Si: silicon with 3 O and 1 Si added, structure 2a663f by PBEsol => E − E<sub>start</sub> -1.83 eV
GaN: GaN with 3 N removed, in charge state +2, structure bcbd36 by r2SCAN meta-GGA => E − E<sub>start</sub> -0.24 eV
HfO2: the (−111) surface of monoclinic HfO2 with 1 O and 4 H added, structure 5bc45d by PBEsol => E − E<sub>start</sub> -1.59 eV
WS2: monolayer WS2 with 1 S and 3 H added, structure 55f486 by r2SCAN meta-GGA => E − E<sub>start</sub> -2.09 eV
SiC: 4H-SiC with 1 C, 1 N and 1 O added, and 2 Si removed, structure 439310 by r2SCAN meta-GGA => E − E<sub>start</sub> -14.61 eV
SiO2: α-quartz with 1 B and 2 N added, and 1 O and 1 Si removed, structure 6e5a2a by PBEsol => E − E<sub>start</sub> -1.68 eV